DFT results

amorphous SiO2 film surface with an areal OH density of 4.1/nm², MoOF4 adsorbed on a full inhibitor layer of acetic acid (bound by AcOH + OH* → C2H3O2* + H2O; 3.4 per nm²), less one molecule per cell,, surface cell area 1.45 nm², p = 10 Pa by transition-state theory on ωB97M-V//r2SCAN+rVV10 (remark: not checked against measurements; one patch of a glass that a learned potential made; the slab has a lower form; with estimated vibrations) -> log10 θ_mol,eq (fractional, non-reactive) at 400 °C -5.9
a-GaZnO (Ga:Zn = 1:1), O atom (bonded to 2 Ga and 1 Zn; 3.92 Å from the defect) at interstitial H (charge -1; as a hydroxyl; nearest metals Zn at 2.3 Å, Ga at 2.3 Å, Ga at 2.5 Å, Ga at 3.2 Å and Zn at 3.3 Å) by DFT (r2SCAN) (remark: not checked against measurements; a learned potential made the glass; it may ionize in a larger cell; metals trap two of the electrons, and in HSE06 such forms are almost never as stable as charge +1; includes a lasting rearrangement of the glass; without the cell's charged background, about 0.2 eV higher per unit of positive charge; with the core hole its sign may differ) -> O 1s XPS binding energy shift (initial-state approximation) referenced to the mean of all O sites in the defect-free film -0.24 eV, initial-state O 1s core-level shift (CLS) from the same atom's binding energy in the pristine structure 0.04 eV
amorphous Si3N4 with 4.3 NH2 and 4.3 NH per nm², carrying the product of Mo(CO)6 → Mo(CO)5* + CO, reaction Mo(CO)5* + H2 → Mo(CO)4(H2)* + CO, 1.16 nm² surface unit cell by r2SCAN+rVV10 (remark: one patch of a glass that a learned potential made; the slab has a lower form) -> Bader charge of the reacting Mo atom at the transition state 1.41 e, Bader charge of the reacting C atom at the transition state 1.17 e
CH3C(CH2)NC adsorbed on the Ni(111) surface by RPBE//rev-vdW-DF2 (remark: the same calculation in rev-vdW-DF2 missed its lab check) -> E_f [CH4(g)/NH3(g)/H2(g) reference] 6.16 eV